Cu1 Si1 Tm1 (P6_3/mmc) by r²SCAN (remark: without LO-TO splitting) => highest phonon wavenumber at q = 0 (without LO–TO splitting) 349 cm⁻¹
Be1 Se4 Zn3 (I-42m), at 300 K by r²SCAN => upper cut-off frequency enclosing 50% of the integrated spectral thermal conductivity κ(ω) for 100 nm grains 62 cm⁻¹, upper cut-off frequency enclosing 90% of the integrated spectral thermal conductivity κ(ω) for 100 nm grains 141 cm⁻¹
BaYAgTe3 (Cmcm) by HSE06 => electronic contribution to the dielectric constant 7.53, optical index n 2.74, birefringence Δn 0.129, electronic zero-frequency reflectivity R(0) 0.217, electronic polarisability 31.5 Å³ per formula unit
Ba1 Bi2 Mg1 Sr1 (Cmc2_1) by r²SCAN => refractive index n_a (E ∥ a) 3.227, n (E ∥ b) 3.195, n (E ∥ c) 3.180